1. SiGeO$_{4}$ (space group C222$_{1}$, orthorhombic): DFT-PBE density 2.979 g/cm³, mean distance to the nearest neighbour 1.655 Å, lattice constant a 7.180 Å, lattice constant b 7.189 Å, lattice constant c 7.114 Å, mean distance from Si to its 4 nearest neighbours 1.636 Å
2. In$_{3}$Ga$_{2}$AlAsN$_{5}$ (space group P3m1, trigonal): DFT-PBEsol density 6.060 g/cm³, mean distance to the nearest neighbour 2.051 Å, lattice constant a 3.449 Å, lattice constant c 34.90 Å, mean distance from As to its 4 nearest neighbours 2.393 Å, mean distance from N to its 4 nearest neighbours 2.095 Å
3. In2AlGaP3As (space group Amm2): DFT (r2SCAN) density 4.362 g/cm³, mean distance to the nearest neighbour 2.438 Å, lattice constant a 4.052 Å, lattice constant b 8.073 Å, lattice constant c 11.50 Å, mean distance from Ga to its 4 nearest neighbours 2.412 Å
4. W$_{4}$TeS$_{3}$Se$_{4}$ (space group Pm, monoclinic): r2SCAN+rVV10 density 8.590 g/cm³, mean distance to the nearest neighbour 2.475 Å, lattice constant a 5.673 Å, lattice constant b 3.284 Å, lattice constant c 13.23 Å, β of the conventional cell 90.92 °
5. InGaAl2PN3 (space group Pm): DFT-PBE density 4.127 g/cm³, mean distance to the nearest neighbour 1.981 Å, lattice constant a 6.010 Å, lattice constant b 3.409 Å, lattice constant c 6.424 Å, β of the conventional cell 107.8 °
6. W$_{2}$TaMo (space group Ama2, orthorhombic): DFT (r2SCAN) density 16.05 g/cm³, mean distance to the nearest neighbour 2.626 Å, lattice constant a 5.124 Å, lattice constant b 7.212 Å, lattice constant c 7.219 Å, mean distance from Mo to its 12 nearest neighbours 2.941 Å
7. Fe2Te3Se (space group Pm): DFT (r2SCAN) density 7.915 g/cm³, mean distance to the nearest neighbour 2.493 Å, lattice constant a 5.140 Å, lattice constant b 3.818 Å, lattice constant c 6.133 Å, β of the conventional cell 91.03 °
8. Sn3Si (space group P1): DFT-PBEsol density 5.873 g/cm³, mean distance to the nearest neighbour 2.615 Å, lattice constant a 6.376 Å, lattice constant b 6.531 Å, lattice constant c 6.661 Å, mean distance from Si to its 4 nearest neighbours 2.618 Å
9. Ti$_{2}$SnO$_{6}$ (space group C222, orthorhombic): DFT-PBE density 2.677 g/cm³, mean distance to the nearest neighbour 1.832 Å, lattice constant a 5.787 Å, lattice constant b 10.32 Å, lattice constant c 6.447 Å, mean distance from Ti to its 4 nearest neighbours 1.818 Å
10. Li8In4AlGaAs2 (space group C2/m): DFT-PBEsol density 4.569 g/cm³, mean distance to the nearest neighbour 2.714 Å, lattice constant a 15.34 Å, lattice constant b 4.590 Å, lattice constant c 7.974 Å, β of the conventional cell 99.78 °
11. Ta$_{6}$CN$_{2}$ (space group P312, trigonal): DFT-PBEsol density 15.70 g/cm³, mean distance to the nearest neighbour 2.150 Å, lattice constant a 5.294 Å, lattice constant c 4.904 Å, mean distance from N to its 6 nearest neighbours 2.150 Å, mean distance from C to its 6 nearest neighbours 2.157 Å
12. NbWMo$_{2}$O$_{8}$ (space group P1, triclinic): PBE+D3(BJ) density 7.094 g/cm³, mean distance to the nearest neighbour 2.032 Å, lattice constant a 5.192 Å, lattice constant b 5.724 Å, lattice constant c 5.724 Å, mean distance from W to its 6 nearest neighbours 2.029 Å
13. KNaLa$_{2}$Sn$_{4}$O$_{12}$ (space group Pmm2, orthorhombic): DFT-PBE density 6.074 g/cm³, mean distance to the nearest neighbour 2.203 Å, lattice constant a 5.771 Å, lattice constant b 8.262 Å, lattice constant c 5.772 Å, mean distance from K to its 12 nearest neighbours 3.033 Å
14. Ta$_{2}$NbV$_{3}$N$_{6}$ (space group P31m, trigonal): DFT-PBEsol density 8.262 g/cm³, mean distance to the nearest neighbour 1.893 Å, lattice constant a 5.305 Å, lattice constant c 5.703 Å, mean distance from Nb to its 4 nearest neighbours 2.093 Å, mean distance from Ta to its 4 nearest neighbours 2.064 Å
15. MgCdZn$_{2}$O$_{4}$ (space group I$\bar{4}$2m, tetragonal): DFT-PBEsol density 5.368 g/cm³, mean distance to the nearest neighbour 1.998 Å, lattice constant a 4.711 Å, lattice constant c 9.242 Å, mean distance from Cd to its 4 nearest neighbours 2.184 Å, mean distance from Mg to its 4 nearest neighbours 1.965 Å
16. B4PN3 (space group P-43m): DFT-PBE density 3.264 g/cm³, mean distance to the nearest neighbour 1.669 Å, lattice constant a 3.896 Å, mean distance from N to its 4 nearest neighbours 1.648 Å, mean distance from P to its 4 nearest neighbours 1.817 Å
17. CdBrCl (space group Pmm2): PBE+D3(BJ) density 4.075 g/cm³, mean distance to the nearest neighbour 2.541 Å, mean distance from Cl to its 2 nearest neighbours 2.502 Å, mean distance from Br to its 2 nearest neighbours 2.618 Å
18. Sn$_{4}$Sb$_{2}$BrCl (space group P2/m, monoclinic): DFT-PBE density 5.486 g/cm³, mean distance to the nearest neighbour 3.112 Å, mean distance from Cl to its 6 nearest neighbours 3.237 Å, mean distance from Br to its 6 nearest neighbours 3.262 Å
19. Eu$_{2}$SeS (space group P4/mmm, tetragonal): DFT-PBEsol density 6.907 g/cm³, mean distance to the nearest neighbour 2.921 Å, mean distance from S to its 6 nearest neighbours 2.922 Å, mean distance from Se to its 6 nearest neighbours 2.922 Å
20. Y$_{2}$Sc$_{2}$AlGaN$_{6}$ (space group C2, monoclinic): DFT-PBEsol density 5.342 g/cm³, mean distance to the nearest neighbour 2.172 Å, lattice constant a 5.631 Å, lattice constant b 9.457 Å, lattice constant c 5.630 Å, β of the conventional cell 111.6 °
21. Cs5Sr2BiSb2 (space group I4mm): DFT-PBE density 4.204 g/cm³, mean distance to the nearest neighbour 3.783 Å, lattice constant a 6.025 Å, lattice constant c 28.12 Å, mean distance from Sb to its 4 nearest neighbours 3.749 Å, mean distance from Bi to its 4 nearest neighbours 3.463 Å
22. Al$_{4}$PSb$_{3}$ (space group Amm2, orthorhombic): DFT-PBEsol density 3.890 g/cm³, mean distance to the nearest neighbour 2.528 Å, lattice constant a 4.237 Å, lattice constant b 8.482 Å, lattice constant c 11.98 Å, mean distance from Al to its 4 nearest neighbours 2.598 Å
23. Bi$_{4}$TeS$_{3}$Se$_{2}$ (space group P2/m, monoclinic): PBE+D3(BJ) density 7.290 g/cm³, mean distance to the nearest neighbour 2.825 Å, lattice constant a 7.083 Å, lattice constant b 4.116 Å, lattice constant c 9.754 Å, β of the conventional cell 102.7 °
24. Si$_{4}$Ge$_{3}$C (space group P3m1, trigonal): DFT (LDA) density 3.974 g/cm³, mean distance to the nearest neighbour 2.189 Å, lattice constant a 3.670 Å, lattice constant c 12.26 Å, mean distance from C to its 4 nearest neighbours 2.111 Å, mean distance from Ge to its 4 nearest neighbours 2.322 Å
25. Ga2AlInO6 (space group Cm): DFT-PBEsol density 5.586 g/cm³, mean distance to the nearest neighbour 1.858 Å, lattice constant a 12.53 Å, lattice constant b 3.110 Å, lattice constant c 5.904 Å, β of the conventional cell 102.9 °
26. Al$_{3}$As$_{2}$PO$_{12}$ (space group C2, monoclinic): DFT-PBEsol density 3.067 g/cm³, mean distance to the nearest neighbour 1.666 Å, lattice constant a 8.644 Å, lattice constant b 5.063 Å, lattice constant c 11.23 Å, β of the conventional cell 90.34 °
27. SnGeSi6O16 (space group C2/m): DFT-PBEsol density 4.944 g/cm³, mean distance to the nearest neighbour 1.798 Å, lattice constant a 12.06 Å, lattice constant b 5.590 Å, lattice constant c 8.574 Å, β of the conventional cell 134.3 °
28. YInSc$_{8}$Ga$_{2}$N$_{12}$ (space group C2/m, monoclinic): DFT (r2SCAN) density 5.234 g/cm³, mean distance to the nearest neighbour 2.211 Å, lattice constant a 9.031 Å, lattice constant b 9.026 Å, lattice constant c 7.145 Å, β of the conventional cell 108.4 °
29. HfPbSi4N8 (space group P1): DFT-PBE density 6.297 g/cm³, mean distance to the nearest neighbour 1.783 Å, lattice constant a 5.825 Å, lattice constant b 5.857 Å, lattice constant c 5.911 Å, mean distance from Pb to its 4 nearest neighbours 2.143 Å
30. InAlGa2As2Sb2 (space group Pm): DFT-PBEsol density 5.181 g/cm³, mean distance to the nearest neighbour 2.531 Å, lattice constant a 6.951 Å, lattice constant b 4.240 Å, lattice constant c 7.336 Å, β of the conventional cell 90.02 °
31. Ba$_{2}$TiVO$_{6}$ (space group P4/mmm, tetragonal): DFT-PBE density 6.135 g/cm³, mean distance to the nearest neighbour 2.148 Å, lattice constant a 5.650 Å, lattice constant c 3.980 Å, mean distance from Ba to its 12 nearest neighbours 2.822 Å
32. Sr$_{3}$Sc$_{2}$S$_{6}$ (space group I4/mmm, tetragonal): DFT-PBEsol density 3.312 g/cm³, mean distance to the nearest neighbour 2.557 Å, lattice constant a 4.830 Å, lattice constant c 23.43 Å, mean distance from Sr to its 8 nearest neighbours 3.217 Å